DFT results

Al$_{4}$TeSe$_{2}$S (space group No. 156) by LDA → hole mass (harmonic mean over directions) 0.306 m_e